Computed values

When a zirconium substitutional on silicon ($\mathrm{Zr_{Si}}$) in β-silicon nitride (P6$_3$/m, hexagonal) is calculated with HSE06, the luminescence band width at 300 K for capture of a hole by the defect with charge -1 is 0.68 eV.
When a lanthanum substitutional on aluminum ($\mathrm{La_{Al}}$) in monoclinic Al$_7$GaN$_8$ (Cm, monoclinic) (an ordered alloy, on the 2a site with 4 N neighbours at a mean 1.90 Å) is calculated with DD-RSH-CAM, the emission FWHM at 300 K for electron capture in charge state +1 is 0.59 eV.